- MgTi2C (space group R3m): rMS-RPBEl average DOS within approximately ±0.2 eV of the Fermi level 0.658 states/eV per atom, mean Fermi velocity ⟨vF⟩ 2.971 10⁵ m/s
- Pd8Ga (space group I4/mmm): optB88-vdW average DOS within approximately ±0.2 eV of the Fermi level 1.123 states/eV per atom
- Ni5SbTe2 (space group I4/mmm), at 2 GPa: rVV10 average DOS within approximately ±0.2 eV of the Fermi level 0.775 states/eV per atom
- TaNb2N (space group Cmmm), on the lattice of TaCr2N: DFT (r2SCAN) average DOS within approximately ±0.2 eV of the Fermi level 0.502 states/eV per atom, mean Fermi velocity ⟨vF⟩ 5.180 10⁵ m/s
- NbHf2SiC4 (space group P3m1): optB88-vdW average DOS within approximately ±0.2 eV of the Fermi level 0.421 states/eV per atom
- rock-salt TaC (space group Fm-3m): r2SCAN-L average DOS within approximately ±0.2 eV of the Fermi level 0.319 states/eV per atom, mean Fermi velocity ⟨vF⟩ 9.387 10⁵ m/s
- SrAg4Sb2 (space group R-3m): DFT (PBEsol) average DOS within approximately ±0.2 eV of the Fermi level 0.173 states/eV per atom
- HfTaGaC (space group P-3m1): SCAN average DOS within approximately ±0.2 eV of the Fermi level 0.277 states/eV per atom